1. orthorhombic Ca<sub>2</sub>BN<sub>2</sub>F (Pnma), nickel substitutional on boron, sublattice concentration 1/8: PBEsol net spin moment of the cell 1 μB, largest spin moment on one atom 0.492 μB
2. AlTi<sub>4</sub>N<sub>3</sub> MAX phase, chromium substitutional on aluminum, with 12.5% chromium: optPBE-vdW (remark: doubtful: the cell isn't fully relaxed) net spin moment of the cell 3.118 μB, largest spin moment on one atom 2.829 μB
3. K4H3F (I4/mmm), neutral F vacancy, 32-atom cell: PBEsol net spin moment of the cell 1 μB, largest spin moment on one atom 0.011 μB
4. Fe3CoNi8 (Cmmm), neutral Fe vacancy (next to 1 Co and 11 Ni), 24-atom cell: PBEsol net spin moment of the cell 26.73 μB, largest spin moment on one atom 2.740 μB
5. tetragonal SrHfO3 (I4/mcm), Sb substituting for Hf, 1 in 6: PBEsol (remark: doubtful) net spin moment of the cell 0.249 μB, largest spin moment on one atom 0.053 μB
6. rock salt SnTe (Fm-3m), titanium substitutional on tin, sublattice concentration 1/16: HLE17 net spin moment of the cell 2 μB, largest spin moment on one atom 1.866 μB
7. wolframite-type MoMgO<sub>4</sub> (P2/c), silver substitutional on molybdenum, sublattice concentration 1/4: PBEsol net spin moment of the cell 1 μB, largest spin moment on one atom 0.348 μB
8. Cu2ZnSnS4 (I-4), Ru substituting for Zn, 1 in 5: PBEsol (remark: doubtful) net spin moment of the cell 0.302 μB, largest spin moment on one atom 0.131 μB
9. hexagonal YFrPo<sub>2</sub> (P6<sub>3</sub>/mmc), iodine substitutional on polonium, with 6.25% iodine: HSE06 (remark: doubtful) net spin moment of the cell 0.500 μB, largest spin moment on one atom 0.048 μB
10. rh-In<sub>2</sub>O<sub>3</sub>, gold substitutional on indium, sublattice concentration 1/12: LDA net spin moment of the cell 1.96 μB, largest spin moment on one atom 0.807 μB
11. RhF3 (Fd-3m), O substituting for F, 8.33% O: LDA net spin moment of the cell 1 μB, largest spin moment on one atom 0.271 μB
12. wolframite-type TaScO<sub>4</sub> (P2/c), rhenium substitutional on scandium, sublattice concentration 1/4: LDA net spin moment of the cell 2 μB, largest spin moment on one atom 1.439 μB